Computed values

r2SCAN+rVV10 predicts that Ca4GaN in Cmcm, No. 63 has a plasma energy of 2.16 eV, an rms band velocity at the Fermi level of 3.29 ×10⁵ m/s, an electrical resistivity times electron MFP of 39.6 ×10⁻¹⁶ Ω m², a minimum plasma frequency of 0.82 eV, an ω_p,max of 3.32 eV and a ρλ along the most favorable axis of 18.7 ×10⁻¹⁶ Ω m².